zircon (ZrSiO₄), Al_Si-P_Si associate, charge +1, spin 1/2, about Cs symmetry, nucleus: Zr with 8 O at 2.12 to 2.34 Å, 2.34 Å from the atom with the most spin | HSE06 hybrid DFT (remark: the isotropic part is numerically unsure by about 3 MHz; the isotropic part lacks core polarization) | ⁹¹Zr hyperfine interaction tensor eigenvalue closest to zero: 6.92 MHz | A(⁹¹Zr) principal value (middle in magnitude): 7.21 MHz | ⁹¹Zr principal hyperfine coupling constant of largest magnitude: 8.15 MHz
HfZrO4 (Pc), C on O's site next to Si on Hf's site, polar orthorhombic phase, Hf and Zr in alternate (001) planes, charge +1, spin 1/2, on the O site with 2 Hf and 1 Zr at a mean 2.11 Å, about C1 symmetry, nucleus: Zr with 7 O at 2.02 to 2.87 Å and 1 C at 2.45 Å, 2.45 Å from the atom with the most spin | HSE06 hybrid DFT (remark: the isotropic part is numerically unsure by about 3 MHz; the isotropic part lacks core polarization) | ⁹¹Zr hyperfine interaction tensor eigenvalue closest to zero: 13.8 MHz | A(⁹¹Zr) principal value (middle in magnitude): 14.7 MHz | ⁹¹Zr principal hyperfine coupling constant of largest magnitude: 16.6 MHz
wurtzite aluminum nitride (P6₃mc, hexagonal), C_N-Zr_Al associate, charge +1, spin 1/2, about C3v symmetry, nucleus: Zr with 3 N at 2.04 Å and 1 C at 2.10 Å, part of the defect, 2.1 Å from the atom with the most spin | HSE06 hybrid DFT (remark: the isotropic part is numerically unsure by about 3 MHz; the isotropic part lacks core polarization) | ⁹¹Zr hyperfine interaction tensor eigenvalue closest to zero: -296 MHz | A(⁹¹Zr) principal value (middle in magnitude): -296 MHz | ⁹¹Zr principal hyperfine coupling constant of largest magnitude: -365 MHz
monoclinic zirconium dioxide (P2₁/c, monoclinic), La_Zr-N_O associate, charge +1, spin 1/2, on the O site with 3 Zr at a mean 2.09 Å, about C1 symmetry, nucleus: Zr with 6 O at 2.06 to 2.29 Å and 1 N at 2.31 Å, 2.31 Å from the atom with the most spin | HSE06 hybrid DFT (remark: the isotropic part is numerically unsure by about 3 MHz; the isotropic part lacks core polarization) | ⁹¹Zr hyperfine interaction tensor eigenvalue closest to zero: 9.14 MHz | A(⁹¹Zr) principal value (middle in magnitude): 9.24 MHz | ⁹¹Zr principal hyperfine coupling constant of largest magnitude: 11.2 MHz
HfO2 (Pca21), Zr on Hf's site, charge -1, spin 1/2, about C1 symmetry, nucleus: Zr with 7 O at 2.10 to 2.29 Å, part of the defect and with the most spin | HSE06 hybrid DFT (remark: hardly checked against measurements for such a metal; much of the isotropic part may be the PAW potential's error; the isotropic part is numerically unsure by about 3 MHz; the electron may be partly the host's own; the orbital term is left out, and may be large; the isotropic part lacks core polarization) | ⁹¹Zr hyperfine interaction tensor eigenvalue closest to zero: 39.6 MHz | A(⁹¹Zr) principal value (middle in magnitude): 90.1 MHz | ⁹¹Zr principal hyperfine coupling constant of largest magnitude: 103 MHz